Calculated properties

- Hf2Mn3Ga (R-3m), neutral gallium-on-hafnium antisite, 24-atom cell, from the pure elements: PET-OMat-S (machine-learned potential) formation enthalpy 0.81 eV
- PbCO2Cl (C2/m), (110) surface, 16.6 Å film: PET-MAD-S 1.6 (machine-learned potential) surface energy per unit area 0.27 J/m²
- (100) RbZnInAs2 surface (C2/m), 20.2 Å film: hybrid DFT (HSE06) surface energy per unit area 0.38 J/m²
- Ir3Ni7 (C2/m), (100) surface, 12.6 Å film: r2SCAN+rVV10 calculated bandgap 0.00 eV